First-principles data

Calculations on Ni2RbCsCl6 [P-6m2] with r2SCAN (remark: doubtful) yield an orientationally averaged effective hole mass (harmonic average) of 1.545 mₑ. With WC, we obtain for ordered Ga0.5Al0.5N [R3m] a calculated smallest direct gap of 2.749 eV. With PBE+D3(BJ), we obtain for C replacing P (C_{P}) in gallium phosphide (GaP) [P3m1] (1 in 18) (remark: doubtful: it includes the strain energy of another functional's geometry) a substitutional energy of 2.7 eV. With PBEsol, we obtain for Nb replacing Cr (Nb_{Cr}) in nickel chromate (NiCrO4) [Cmcm] (25% Nb) a lattice constant a of 5.492 Å, a unit cell dimension b of 8.141 Å, a unit-cell parameter c of 6.045 Å, an average bond length at the dopant site (4 nearest neighbors) of 1.841 Å and a relative change in volume per atom of 1.651 %. Calculations on Hg replacing Ga (Hg_{Ga}) (4-fold site) in VGaC2 [P3m1] (1 in 8) with LDA (remark: doubtful: it includes the strain energy of another functional's geometry) yield a substitutional energy of 1.7 eV. With MACE-MPA-0 (machine-learned potential), we obtain for PtCo [Pmma] a compression modulus of 229 GPa. With PET-MAD-S 1.6 (machine-learned potential), we obtain for ThSi2-type barium digermanide a formation energy per atom of -0.6 eV per atom. Calculations on InCu2LaO4 [C2/m] (under +2% of biaxial strain in the (001) plane (on the ordered crystal's own axes)) with SCAN yield a calculated widest band gap in the vicinity of the Fermi level of 1.157 eV and a calculated energy gap between occupied and unoccupied states of 1.157 eV. With r²SCAN+rVV10, we obtain for a sheet of Mo2SeTe3 [Pm] (1 layer) (remark: doubtful) a WF of 5.0 eV. Calculations on Si4Ge3C [P-43m] with PBE yield a density of 3.854 g/cm3, a mean nearest-neighbour (NN) spacing of 2.164 Å, a lattice constant a of 5.283 Å, an average nearest-neighbor distance around Ge (CN = 4) of 2.386 Å and an average nearest-neighbor distance around C (CN = 4) of 2.031 Å. With BLYP, we obtain for Sr3CaHg2Sn2 [P-4m2] an arithmetic mean of the Voigt and Reuss shear moduli of 22.55 GPa, an E_Hill of 54.89 GPa, a maximum zone-centre phonon frequency ω_max of the modelled cell of 140.6 cm-1, a mixing energy relative to Sr2HgSn and Ca2HgSn in the Fm-3m structure of 7.747 meV per atom, a ν (Hill average) of 0.217 and a polycrystalline P-wave velocity of 3.280 km s⁻¹. With PBE, we obtain for In2AlYN4 [Cmmm] an aggregate shear-wave velocity V_S of 3.634 km s⁻¹ and a θ_D from elastic constants of 522.1 K.